Simulation summary

Formula	Symmetry	Theory	Remark	Result
HfPtS2Se2	Cm	optB88-vdW	-	Voigt–Reuss–Hill shear modulus 15.79 GPa; Young's modulus E in the Hill approximation 41.58 GPa; Poisson's ratio ν_H in the Hill approximation 0.317
Pt2Cu3	I4/mmm	EAM (force field)	doubtful: it relaxed to a cell whose proportions differ from the given one's by over 8%	Voigt–Reuss–Hill shear modulus 49.08 GPa; Young's modulus E in the Hill approximation 134.2 GPa; elastic stiffness constant C11 246.9 GPa; elastic stiffness constant C12 112.8 GPa; elastic stiffness constant C13 150.7 GPa; elastic stiffness constant C33 190.3 GPa
CsRbLiSb	P21/m	PET-MAD-S 1.6+D3(BJ) (machine-learned potential)	-	Voigt–Reuss–Hill shear modulus 7.25 GPa; Young's modulus E in the Hill approximation 18.54 GPa; Poisson's ratio ν_H in the Hill approximation 0.279; longitudinal sound speed in the polycrystalline material 2.557 km s⁻¹; polycrystalline transverse sound velocity 1.416 km s⁻¹; elastic-constant Debye temperature T_D 137.5 K
Hg3Pb2S2Te3	Cm	MACE-MPA-0 (machine-learned potential)	-	Voigt–Reuss–Hill shear modulus 6.71 GPa; Young's modulus E in the Hill approximation 17.75 GPa; Poisson's ratio ν_H in the Hill approximation 0.323; longitudinal sound speed in the polycrystalline material 1.938 km s⁻¹; polycrystalline transverse sound velocity 0.991 km s⁻¹; elastic-constant Debye temperature T_D 100.5 K
CsHgTlCl6	P312	PET-MAD-S 1.6 (machine-learned potential)	-	Voigt–Reuss–Hill shear modulus 4.33 GPa; Young's modulus E in the Hill approximation 11.85 GPa; elastic stiffness constant C11 26.12 GPa; elastic stiffness constant C12 16.11 GPa; elastic stiffness constant C13 10.81 GPa; elastic stiffness constant C33 16.42 GPa
CaRhO6Br	P312	MACE-MPA-0+D3(BJ) (machine-learned potential)	-	Voigt–Reuss–Hill shear modulus 41.41 GPa; Young's modulus E in the Hill approximation 105.0 GPa; elastic stiffness constant C11 165.9 GPa; elastic stiffness constant C12 58.84 GPa; elastic stiffness constant C13 45.82 GPa; elastic stiffness constant C33 85.85 GPa
In3Al2P5	R3m	PET-OMat-S (machine-learned potential)	-	Voigt–Reuss–Hill shear modulus 35.74 GPa; Young's modulus E in the Hill approximation 91.06 GPa; elastic stiffness constant C11 120.1 GPa; elastic stiffness constant C12 43.86 GPa; elastic stiffness constant C13 35.72 GPa; elastic stiffness constant C33 133.5 GPa
InGa6Sb5As2	R3m	MACE-MPA-0 (machine-learned potential)	-	Voigt–Reuss–Hill shear modulus 24.70 GPa; Young's modulus E in the Hill approximation 63.48 GPa; elastic stiffness constant C11 88.66 GPa; elastic stiffness constant C12 32.64 GPa; elastic stiffness constant C13 25.91 GPa; elastic stiffness constant C33 96.96 GPa
MgCdRh8Zn4Ge2	I4/mmm	SevenNet-l3i5 (machine-learned potential)	-	Voigt–Reuss–Hill shear modulus 39.36 GPa; Young's modulus E in the Hill approximation 109.9 GPa; elastic stiffness constant C11 216.9 GPa; elastic stiffness constant C12 158.5 GPa; elastic stiffness constant C13 167.5 GPa; elastic stiffness constant C33 178.2 GPa
zinc tetracyanoborate (ZnB2C8N8)	P-3m1	rev-vdW-DF2	-	Voigt–Reuss–Hill shear modulus 7.81 GPa; Young's modulus E in the Hill approximation 20.83 GPa; elastic stiffness constant C11 41.61 GPa; elastic stiffness constant C12 23.33 GPa; elastic stiffness constant C13 8.89 GPa
CaSe2O5	C2/c	MACE-MPA-0+D3(BJ) (machine-learned potential)	-	Voigt–Reuss–Hill shear modulus 17.72 GPa; Young's modulus E in the Hill approximation 45.38 GPa; Poisson's ratio ν_H in the Hill approximation 0.280; longitudinal sound speed in the polycrystalline material 4.021 km s⁻¹; polycrystalline transverse sound velocity 2.222 km s⁻¹; elastic-constant Debye temperature T_D 292.0 K
Cd3Zn2S5	I-4m2	PBEsol	-	Voigt–Reuss–Hill shear modulus 22.52 GPa; Young's modulus E in the Hill approximation 60.84 GPa; elastic stiffness constant C11 103.9 GPa; elastic stiffness constant C12 38.45 GPa; elastic stiffness constant C13 59.54 GPa